Computed values

amorphous In-Ga oxide (In:Ga = 1:1), O atom (bonded to 1 In and 2 Ga; 2.88 Å from the defect) at an O vacancy (charge +2; the missing O was bonded to 1 In and 2 Ga; nearest metals Ga at 1.8 Å, In at 1.9 Å, Ga at 2.9 Å, Ga at 3.2 Å and In at 3.7 Å); HSE06 on r2SCAN geometries (remark: such values missed their lab check; a learned potential made the glass); quadrupole coupling C_Q of ¹⁷O 5.79 MHz
a-InGaZnO (In:Ga:Zn = 3:2:1), O atom (bonded to 2 In and 1 Ga; 3.66 Å from the defect) at an O vacancy (charge +2; the missing O was bonded to 2 In, 1 Ga and 1 Zn; nearest metals Ga at 2.0 Å, In at 2.1 Å, Zn at 2.2 Å, In at 2.2 Å and In at 3.4 Å); HSE06 on r2SCAN geometries (remark: such values missed their lab check; a learned potential made the glass); quadrupole coupling C_Q of ¹⁷O 5.47 MHz
amorphous indium gallium oxide with an atomic In:Ga ratio of 2:1, O atom (bonded to 1 In and 2 Ga at 1.84 to 2.26 Å), melt-quench model no. 5, without defects; LAK on r2SCAN geometries (remark: such values missed their lab check; a learned potential made the glass); quadrupole coupling C_Q of ¹⁷O 3.91 MHz
a-InGaZnO (In:Ga:Zn = 2:1:2), O atom (bonded to 2 In and 2 Zn; 3.15 Å from the defect) at an O vacancy with one H 2.1 Å away (charge -1; as H on metal; the missing O was bonded to 3 In and 1 Zn; the metals nearest to the vacant site are Zn at 1.7 Å, In at 1.7 Å, In at 2.1 Å, In at 2.6 Å and Zn at 3.6 Å); r²SCAN (remark: such values missed their lab check; a learned potential made the glass; it may ionize in a larger cell; metals trap two of the electrons, and in HSE06 such forms are almost never as stable as charge +1); quadrupole coupling C_Q of ¹⁷O -2.16 MHz; field-gradient asymmetry η 0.83
a-InGaZnO (In:Ga:Zn = 1:4:1), O atom (neighbours Ga at 1.90 Å (which has 4 O), Ga at 1.93 Å (5 O), Ga at 2.01 Å (5 O), Zn at 2.05 Å (4 O); 2.34 Å from the defect) at an O vacancy (charge 0; the missing O was bonded to 1 In, 1 Ga and 2 Zn; nearest metals Zn at 1.7 Å, In at 1.7 Å, Zn at 1.8 Å, Ga at 2.4 Å and Ga at 3.6 Å); r²SCAN (remark: such values missed their lab check; a learned potential made the glass); quadrupole coupling C_Q of ¹⁷O 0.92 MHz; field-gradient asymmetry η 0.59
a-InGaZnO (In:Ga:Zn = 2:3:1), O atom (bonded to 1 In, 2 Ga and 1 Zn; 3.05 Å from the defect) at an O vacancy holding one H (charge -1; as H on metal; the missing O was bonded to 1 In, 1 Ga and 2 Zn; nearest metals Zn at 1.8 Å, Zn at 1.9 Å, Ga at 2.1 Å, In at 2.4 Å and In at 3.4 Å); LAK on r2SCAN geometries (remark: such values missed their lab check; a learned potential made the glass; metals trap two of the electrons, and in HSE06 such forms are almost never as stable as charge +1); quadrupole coupling C_Q of ¹⁷O 4.13 MHz
amorphous Ga-Zn oxide (Ga:Zn = 2:1), O atom (bonded to 1 Ga and 3 Zn; 3.48 Å from the defect) at interstitial H (charge -1; as a hydroxyl; nearest metals Ga at 2.4 Å, Zn at 2.6 Å, Zn at 2.7 Å, Zn at 3.1 Å and Ga at 3.2 Å); r²SCAN (remark: such values missed their lab check; a learned potential made the glass; metals trap two of the electrons); quadrupole coupling C_Q of ¹⁷O -1.53 MHz; field-gradient asymmetry η 0.60
amorphous indium gallium oxide with an atomic In:Ga ratio of 1:2, O atom (bonded to 2 In and 1 Ga; 2.08 Å from the defect) at an O vacancy with two H 3.5 and 4.1 Å away (charge 0; as two H on metals; the missing O was bonded to 1 In and 2 Ga; the metals nearest to the vacant site are Ga at 2.0 Å, In at 2.0 Å, Ga at 2.3 Å, In at 3.0 Å and In at 3.5 Å); LAK on r2SCAN geometries (remark: such values missed their lab check; a learned potential made the glass); quadrupole coupling C_Q of ¹⁷O 3.63 MHz
a-InGaZnO (In:Ga:Zn = 10:1:1), O atom (of a hydroxyl; neighbours In at 2.12 Å (which has 5 O), Zn at 2.17 Å (4 O), In at 2.35 Å (6 O); H at 0.987 Å; 0.99 Å from the defect) at interstitial H (charge -1; as a hydroxyl; nearest metals In at 2.3 Å, Zn at 2.4 Å, In at 2.5 Å, In at 2.7 Å and In at 2.9 Å); HSE06 on r2SCAN geometries (remark: such values missed their lab check; a learned potential made the glass; it may ionize in a larger cell; metals trap two of the electrons, and in HSE06 such forms are almost never as stable as charge +1; includes a lasting rearrangement of the glass); quadrupole coupling C_Q of ¹⁷O -3.92 MHz; field-gradient asymmetry η 0.25
amorphous indium zinc oxide with an atomic In:Zn ratio of 2:1, O atom (bonded to 2 In and 2 Zn at 1.98 to 2.26 Å), melt-quench model no. 6, without defects; r2SCAN with semicore states (remark: such values missed their lab check; a learned potential made the glass); quadrupole coupling C_Q of ¹⁷O -3.45 MHz
amorphous gallium zinc oxide with an atomic Ga:Zn ratio of 5:1, O atom (bonded to 2 Ga and 1 Zn at 1.86 to 1.89 Å), melt-quench model no. 5, without defects; LAK on r2SCAN geometries (remark: such values missed their lab check; a learned potential made the glass); quadrupole coupling C_Q of ¹⁷O 4.92 MHz
amorphous indium gallium oxide with an atomic In:Ga ratio of 1:5, O atom (bonded to 3 Ga at 1.86 to 1.91 Å), melt-quench model no. 3, without defects; LAK on r2SCAN geometries (remark: such values missed their lab check; a learned potential made the glass); quadrupole coupling C_Q of ¹⁷O 6.40 MHz